Simulation summary

Within r2SCAN+rVV10//rev-vdW-DF2, SiH2Cl adsorbed on the Si-terminated (112) surface of tetragonal WSi2 precovered with Si at 9.6 nm⁻² (A = 1.24 nm²) (remark: the same calculation in rev-vdW-DF2 missed its lab check on clean surfaces; the surface itself rearranges) is found to have a formation energy (against SiH4(g), HCl(g) and H2(g)) of -1.81 eV and a change in adsorption energy from the clean surface (positive if weaker) of -0.01 eV.
Within RPBE//rev-vdW-DF2, the reaction Al(N(CH3)2)3* → Al(N(CH3)2)2* + N(CH3)2* on Al/Ni-terminated NiAl(110) precovered with 1.2 iPr-amd per nm² (1.64 nm² cell, iPr-amd: N,N'-diisopropylacetamidinate) is found to have an energy of the transition state less that on the clean surface, both relative to the gas of 2.23 eV.
The band of the Al-O stretch of OH bonded to two Al (mixed with the antisymmetric Si-C stretch of CH3 bonded to Si; 2 modes per cell) at the reacting site before the step O-H* + O-SiMe2(NMe2)* → (O)2SiMe2* + HNMe2 (earlier: SiMe2(NMe2)2 binds at O-H and loses NMe2 as HNMe2) on hydroxylated α-Al2O3(0001) with a bridging OH density of 15.3 nm⁻² (simulation cell of 1.4 nm²) was studied in r2SCAN+rVV10 (remark: such values missed their lab check in r2SCAN+rVV10), where its harmonic wavenumber of the band's lowest mode equals 661 cm-1 and its harmonic wavenumber of the band's highest mode equals 666 cm-1.
N on O's site next to N on O's site in monoclinic HfO2 (P21/c) (on the O site with 4 Hf neighbours at a mean 2.20 Å and the O site with 4 Hf neighbours at a mean 2.20 Å, net spin 0 μB at charge 0 and 1 μB at charge -1, in a metastable form at charge 0) was studied in HSE06 hybrid DFT (remark: one charge is never the lowest (negative U)), where its transition level above valence band (0/-1) equals 2.74 eV and its transition level below conduction band (0/-1) equals 2.98 eV.
An O atom (bonded to 3 In; 3.72 Å from the defect) at two interstitial H from a split H2 (charge 0; as one H on metal and a hydroxyl; the metals nearest to either H are Zn at 1.6 Å, Zn at 2.4 Å, In at 2.5 Å, Zn at 2.6 Å and In at 2.7 Å) in amorphous InZnO_x (In/Zn = 2/1) was studied in HSE06 on r2SCAN geometries (remark: such values missed their lab check; a learned potential made the glass), where its quadrupole coupling C_Q of ¹⁷O equals 5.97 MHz.
MoF5 adsorbed on Mo(110) with an Si precoverage of 10.7 nm⁻² (A = 1.12 nm²) was studied in r2SCAN+rVV10//rev-vdW-DF2 (remark: the same calculation in rev-vdW-DF2 missed its lab check on clean surfaces; a ligand has nearly left the adsorbed molecule; an adsorbed state may be short-lived; it may split as it lands), where its change in adsorption energy from the clean surface (positive if weaker) equals 1.34 eV.
A Ga atom (bonded to 3 N at 1.94 to 1.98 Å; 1.9 Å from the defect's centre; 4.0 Å into the Al0.25Ga0.75N from the interface at the N face (000-1) of Al0.25Ga0.75N) at an N vacancy (charge +1; 3.3 Å into the Al0.25Ga0.75N from the interface at the N face (000-1) of Al0.25Ga0.75N) in a stack of Si3N4 on the polar faces of Al0.25Ga0.75N was studied in HSE06 ΔSCF (remark: atoms' shifts narrowly missed their lab check; one small model of the interface), where its core-level Ga 2p binding-energy shift (relative to the mean line inside the Al0.25Ga0.75N without the defect) equals 0.52 eV.
Within r2SCAN meta-GGA, an O atom (bonded to 2 In and 1 Ga; 2.90 Å from the defect) at an O vacancy holding two H (charge +2; as one H on metal and a hydroxyl; the missing O was bonded to 2 In and 1 Ga; nearest metals Ga at 1.7 Å, In at 2.3 Å, In at 2.9 Å, In at 3.3 Å and Zn at 3.4 Å) in non-crystalline In–Ga–Zn oxide with [In]:[Ga]:[Zn] = 3:1:1 (remark: not checked against measurements; a learned potential made the glass; includes a lasting rearrangement of the glass; without the cell's charged background, about 0.2 eV higher per unit of positive charge; with the core hole its sign may differ) is found to have an initial-state O 1s binding-energy shift (relative to its element's mean in the defect-free film) of 0.32 eV and an initial-state O 1s binding-energy shift (relative to the same atom without the defect) of 0.24 eV.
Within DD-r2SCAN, a substitutional Nb impurity at the Zr site complexed with an O monovacancy (NbZr–VO) in baddeleyite (ZrO2) (charge-state-specific ground-state geometry) (remark: the supercell may bias an open shell's anisotropy; not checked against measurements) is found to have a slope of the formation energy with tensile biaxial strain in the (001) plane (charge 0) of 39 meV/% and a slope of the formation energy with tensile strain under uniaxial stress along [100] (charge 0) of 10 meV/%.
A C atom (in C2H6N; bonded to 3 H and N; one of 2 alike) of reacted ZrCp(NMe2)3 (split into C9H17N2Zr (on Si and Ti) and C2H6N (on Ti)) on bare C54-TiSi2(001) (coverage 0.64 per nm²) was studied in r2SCAN on r2SCAN+rVV10 geometries (remark: the thin slab distorts; the surface is metastable, as it has a lower form; other products may be lower), where its Bader charge of C (ground state) equals 0.32 e, its Bader charge of C (with the core hole, counting its charge) equals -0.79 e, its adsorbate's gain of Bader electrons with the core hole (which overstates the charge transfer) equals 0.54 and its range of the initial-state C 1s shifts over the like atoms (highest less lowest) equals 0.20 eV.
Within DFT (PBEsol), Ni randomly substituted for Al in Al (Fm-3m) (c = 12.0/100 per lattice site) is found to have a typical distance from Ni to the nearest Ni of 3.04 Å, a typical distance from Ni to the nearest Al of 2.59 Å and a typical distance from Al to the nearest Al of 2.70 Å.
Within DD-RSH-CAM, a substitutional As impurity at the Te site (AsTe) in zinc-blende CdTe (F-43m) is found to have a distance from the As atom to its nearest neighbour, Cd (charge +1) of 2.65 Å, a displacement of the As atom from the lattice site (charge +1) of 0.90 Å, a distance from the As atom to its nearest neighbour, Cd (charge 0) of 2.61 Å and a displacement of the As atom from the lattice site (charge 0) of 0.07 Å.
the (20-25) symmetric tilt grain boundary about the [1-210] axis in hcp Hf was studied in r2SCAN + Landauer transport (remark: this method missed its lab check; a lower structure may exist), where its specific resistance equals 1.64 fΩ m², its mean electron reflection probability equals 47.8 % and its Landauer conductance per area equals 0.2913 ×10¹⁵ S/m².
An In atom (bonded to 5 O; to 6 O without the defect; 2.50 Å from the defect) at an O vacancy (charge +2; the missing O was bonded to 1 In and 3 Zn; nearest metals Zn at 2.1 Å, Zn at 2.1 Å, In at 2.5 Å, Zn at 2.8 Å and In at 3.3 Å) in amorphous InZnO_x (In/Zn = 1/3) was studied in r2SCAN meta-GGA (remark: not checked against measurements; a learned potential made the glass; without the cell's charged background, about 0.2 eV higher per unit of positive charge; with the core hole its sign may differ), where its initial-state In 1s binding-energy shift (relative to its element's mean in the defect-free film) equals 0.35 eV and its initial-state In 1s binding-energy shift (relative to the same atom without the defect) equals 0.14 eV.
Within PBEsol on HSE06 geometries, a substitutional Ca impurity at the Y site complexed with a substitutional Ge impurity at the Y site (CaY–GeY) in cubic Y2O3 (Ia-3) (charge +2, spin 1, on the Y site with 6 O at a mean 2.28 Å and the Y site with 6 O at a mean 2.28 Å, about C1 symmetry, nucleus: Ca with 6 O at 2.30 to 2.68 Å, part of the defect, 2.38 Å from the atom with the most spin) is found to have a quadrupole coupling eQVzz/h of ⁴³Ca of -4.40 MHz and a net spin on the atom (in its Voronoi cell) of -0.004 electrons.
An O atom (bonded to 3 Ga; 3.32 Å from the defect) at interstitial H (charge +1; as a hydroxyl; nearest metals Ga at 2.3 Å, Ga at 2.5 Å, Ga at 2.6 Å, Ga at 2.7 Å and Ga at 2.9 Å) in amorphous InGaO_x (In/Ga = 1/5) was studied in r2SCAN meta-GGA (remark: not checked against measurements; a learned potential made the glass; without the cell's charged background, about 0.2 eV higher per unit of positive charge; with the core hole its sign may differ), where its initial-state O 1s binding-energy shift (relative to its element's mean in the defect-free film) equals 0.69 eV and its initial-state O 1s binding-energy shift (relative to the same atom without the defect) equals 0.14 eV.
the gas-phase dissociative ionization e⁻ + S(NEtMe)2 → S(NEtMe) + NEtMe⁺ (rearranged) + 2 e⁻ was studied in r2SCAN-D4//ωB97X-D3(BJ) (remark: not checked against measurements), where its thermochemical threshold energy at 0 K equals 7.10 eV.
Within CCSD(T)//ωB97X-D3(BJ), the gas-phase ligand-exchange reaction TaHBr4 + SiH4 → TaH2Br3 + SiH3Br (remark: not checked against measurements; its basis overbinds saddles with such heavy atoms, so the barrier is probably too low) is found to have an activation enthalpy at 298 K (from separated reactants, singlet path) of 79.9 kJ/mol.
A substitutional Ti impurity at the Hf site complexed with an O monovacancy (TiHf–VO) in HfSiO4 (I41/amd) (charge-state-specific ground-state geometry) was studied in HSE06 hybrid DFT (remark: the supercell may bias an open shell's anisotropy; its two charges lie on unlike sites or axes; not checked against measurements), where its transition level above the valence band top at a hydrostatic volume change of -1.5% (+2/+1) equals 3.006 eV, its transition level above the valence band top at a hydrostatic volume change of +1.5% (+2/+1) equals 2.870 eV, its transition level above the valence band top at -2% biaxial strain in the (001) plane (+2/+1) equals 3.022 eV, its transition level above the valence band top at +2% biaxial strain in the (001) plane (+2/+1) equals 2.835 eV, its transition level above the valence band top at -1% strain under uniaxial stress along [100] in the most favourable orientation (+2/+1) equals 2.979 eV and its transition level above the valence band top at +1% strain under uniaxial stress along [100] in the most favourable orientation (+2/+1) equals 2.931 eV.
La on Zn's site in ZnInGaO4 (R3m) (ordered model, charge +1, no free-carrier scattering, 1e20 defects/cm³, 300 K, relaxation-time approximation) was studied in PBEsol (partly with r2SCAN force constants) + T-matrix and Boltzmann transport (remark: the same calculation in r2SCAN missed its lab check on dopants that give free carriers; the defect's scattering is probably a little low; the real, disordered material conducts heat much less well), where its phonon frequency (below which 50% of the heat is carried) equals 1.8 THz and its phonon mean free path (below which 50% of the heat is carried) equals 69 nm.
Within r2SCAN meta-GGA, interstitial Sn diffusion in zinc-blende InP (path: the lowest for long-range travel, charge 0) (remark: a rival form or path lies close; this method missed its lab check) is found to have a migration barrier at a hydrostatic volume change of -1.5% of 0.839 eV, a migration barrier at a hydrostatic volume change of +1.5% of 0.838 eV, a migration barrier at -2% biaxial strain in the (001) plane in the most favourable orientation of 0.984 eV, a migration barrier at +2% biaxial strain in the (001) plane in the most favourable orientation of 0.862 eV, a migration barrier at -1% strain under uniaxial stress along [110] in the most favourable orientation of 0.911 eV and a migration barrier at +1% strain under uniaxial stress along [110] in the most favourable orientation of 0.863 eV.
polar orthorhombic (Pca21) Hf0.5Zr0.5O2 with La on 6.25% of the cation sites and W on 3.12% of the cation sites (stress-free, one quasi-random Zr15Hf14La2WO64 cell, single domain, axis 1 the long one and 3 along the polarization as counted from fluorite) was studied in r2SCAN+rVV10, where its clamped-ion piezoelectric constant e33 equals 0.63 C/m², its internal-strain part of the piezoelectric constant e33 equals -2.38 C/m² and its clamped-ion elastic constant C33 equals 428 GPa.
A primary knock-on boron atom in BN (hexagonal BN structure, bonded to 3 N, 192-atom cell at 0 K, at r2SCAN+rVV10's lattice, kicked about 3° off [0001], 88° from pointing at a bonded neighbour, on a line that passes 0.2 Å from the N atom 3.2 Å ahead, one trajectory after a recoil of 39.1 eV) was studied in r2SCAN molecular dynamics, where its time of the highest potential energy equals 10.9 fs, its distance of the struck atom from its site (at the highest potential energy) equals 2.37 Å, its closest B-B approach in the cell equals 1.65 Å, its closest B-N approach in the cell equals 0.92 Å and its closest N-N approach in the cell equals 1.23 Å.
A substitutional Mn impurity at the Ga site complexed with the Li interstitial (Mn_Ga–Li_i) in α-GaN (charge +1, spin 2, about C1 symmetry, nucleus: Ga with 4 N at 1.88 to 2.00 Å and 1 Li at 2.33 Å, 3.39 Å from the atom with the most spin) was studied in r2SCAN on HSE06 geometries (remark: the isotropic part lacks core polarization; in a test radical the isotropic part was over 25% off the all-electron value), where its isotropic ⁶⁹Ga hyperfine coupling a equals 27.3 MHz and its axial ⁶⁹Ga hyperfine coupling b (A∥ = a + 2b) equals 1.63 MHz.
Within HSE06 on r2SCAN geometries, an O atom (neighbours Ga at 1.91 Å (which has 3 O), In at 2.10 Å (5 O), In at 2.14 Å (6 O); 2.6 Å from the defect) at an O vacancy with one H 2.2 Å away (charge 0; as H on metal; the missing O was bonded to 3 Ga; the metals nearest to the vacant site are Ga at 1.6 Å, Ga at 1.7 Å, Ga at 2.4 Å, Ga at 3.7 Å and Ga at 3.7 Å) in non-crystalline In–Ga–Zn oxide with [In]:[Ga]:[Zn] = 1:4:1 (remark: a learned potential made the glass; this form is never the stable one in HSE06) is found to have a net s spin on the atom (in its PAW sphere) of 0.000 electrons and a net p spin on the atom (in its PAW sphere) of 0.016 electrons.
An ordered monolayer of the carboxylic acid C7H6O2 (R-COOH → RCOO* + ½ H2, R = phenyl) on (111) face of bare gold (4.58 molecules per square nanometre, with 2 in the computational cell) was studied in rev-vdW-DF2 (remark: this kind of calculation missed its lab check; such tilts were far too large; without the herringbone reconstruction), where its mean tilt of the tails from the surface normal equals 7 degrees.
F⁻-induced Si–N bond scission in Si(NH2)2(OH)-NHSiH3 (a cluster representing silicon nitride) in water (no explicit water beyond the model, etchant concentration 1 mol·L⁻¹, associative mechanism) was studied in ωB97M-V/SMD//B3LYP-D4 (remark: this method missed its lab check; with so few waters the barrier may be far off; ωB97M-V's Si-N barriers are far below those from measured etch rates), where its Gibbs energy barrier at 25 °C (largest rise from the reactants or any minimum reached first) equals 72.4 kJ/mol, its log10 of the Eyring rate per bond in s⁻¹ (25 °C, 1 mol/L of etchant) equals 0.1 and its log10 of the second-order Eyring rate constant per bond in L mol⁻¹ s⁻¹ (25 °C, dilute limit) equals 5.1.
Within rev-vdW-DF2, Zn_4 cluster on β-Si3N4(10-10) with 4.5 NH2 and 4.5 NH groups per nm² (before reaction with the surface) (remark: the same calculation in r2SCAN+rVV10 missed its lab check; may include a change of the surface itself) is found to have an energy of the heaped or upright form less the flat-lying form of -0.42 eV.
gaseous VH(vinyl)3 (name: hydridotrivinylvanadium) was studied in binary-encounter-Bethe (BEB) theory on G0W0 levels//ωB97X-D3(BJ) (remark: not checked against measurements), where its total electron-impact ionization cross section at 50 eV equals 20.1 Å², its total electron-impact ionization cross section at 70 eV equals 21.1 Å², its total electron-impact ionization cross section at 100 eV equals 20.4 Å², its total electron-impact ionization cross section at 200 eV equals 16.2 Å², its total electron-impact ionization cross section at 500 eV equals 9.50 Å² and its total electron-impact ionization cross section at 1000 eV equals 5.76 Å².
the reactant complex of the gas-phase silylation Sc(N(CH3)2)3 + SiH4 → Sc(N(CH3)2)2(SiH3) + HN(CH3)2 (singlet) was studied in ωB97X-D3(BJ), where its Sc-N distance (bond that the reaction breaks) equals 2.04 Å, its Sc-N Mayer bond order (bond that the reaction breaks) equals 0.72, its H-Si distance (bond that the reaction breaks) equals 1.48 Å, its H-Si Mayer bond order (bond that the reaction breaks) equals 0.95, its Sc-Si distance (bond that the reaction forms) equals 2.98 Å and its Sc-Si Mayer bond order (bond that the reaction forms) equals 0.21.
One impact of a neutral 25 eV Ar atom on α-cristobalite SiO2(101) with Si–H at a density of 4.9 nm⁻² (incident along the surface normal, on a trajectory passing 0.66 Å from the H atom 0.8 Å above the top and 1.16 Å from the Si atom 0.5 Å below the top, substrate at 0 K, at the moment of maximum force on the projectile) was studied in PBEsol on r2SCAN geometries (remark: not checked against measurements; one trajectory, not a mean), where its potential energy (relative to the slab at rest and the projectile far away) equals 12.76 eV.
Within ωB97X-D3(BJ), gaseous SeMe(NEt2)⁺ (doublet, cation of: (diethylamido)(methyl)selenium) (remark: the ion is at best metastable) is found to have a Se-C distance (center to ligand) of 1.918 Å, a Se-N distance of 1.772 Å and a C-Se-N angle of 102 degrees.